Computed values

BiIn<sub>3</sub>Se<sub>2</sub>Te<sub>4</sub>, freestanding sheet
functional: PET-MAD-S 1.6 (machine-learned potential)
remark: without LO-TO splitting
highest optical phonon frequency at Γ: 193 1/cm